Simulation summary

| compound | symmetry | case | method | remark | highest optical phonon frequency at Γ [cm-1] |
|---|---|---|---|---|---|
| Ba3MoO6 | R-3, No. 148 | - | r2SCAN meta-GGA | without LO-TO splitting | 732 |
| NbMoS3Se | P3m1, No. 156 | - | GFN1-xTB (tight binding) | doubtful: it relaxed to a cell whose proportions differ from the given one's by over 8%; without LO-TO splitting | 365 |
| InTi5 | P-6m2, No. 187 | under 10 GPa | HSE06 hybrid DFT | without LO-TO splitting | 306 |
| Ge4SSe2Te | C2/m, No. 12 | - | PET-OMAD-S (machine-learned potential) | without LO-TO splitting | 181 |
| CaLa2VO6 | R-3, No. 148 | - | r2SCAN meta-GGA | without LO-TO splitting | 692 |
| Ni5Al3 | Im-3m | - | HSE06 hybrid DFT | without LO-TO splitting | 368 |
| AuBr3 | P-1 | - | PET-OMAD-S+D3(BJ) (machine-learned potential) | without LO-TO splitting | 247 |
| omega-Zr | - | - | r2SCAN meta-GGA | without LO-TO splitting | 157 |